First-principles data

Q: What does DFT-PBEsol give for TiNb2Si6 in C222, No. 21?
A: The density of states N(E) averaged over approximately E_F ± 0.2 eV is 0.256 states/eV per atom, the G_H is 142.5 GPa, the E_VRH is 336.9 GPa, the Hill-averaged Poisson ratio is 0.182, the longitudinal sound velocity v_l (polycrystalline) is 8.377 km/s and the transverse elastic wave velocity in the polycrystal is 5.222 km/s.

Q: What does evGW0@r2SCAN give for Ag2HgGeS3Te in Cm, No. 8 (+3% (001) biaxial strain, out-of-plane dimension fixed) (remark: doubtful)?
A: The calculated energy band gap is 0.58 eV.